Simulation summary

With DFT (PBEsol), we obtain for MgLa2Ga3 in P4/mmm, #123 an elastic constant C33 of 109.5 GPa, an elastic constant C44 of 44.05 GPa and a Poisson's ratio (Hill average) of 0.284.

With r2SCAN meta-GGA, we obtain for Sc4AsSb2Bi in P2/m a density of states within about 0.2 eV of the Fermi level of 0.146 states/eV per atom.

Calculations on Cu2HgSiSe3S in Cm, #8 with r2SCAN meta-GGA yield a mean distance from S to its 4 nearest neighbours of 2.336 Å and a mean distance from Se to its 4 nearest neighbours of 2.457 Å.

Calculations on Nb2PtCu in I4/mmm, #139 with HSE06 hybrid DFT yield a volume of 15.5 Å³ per atom.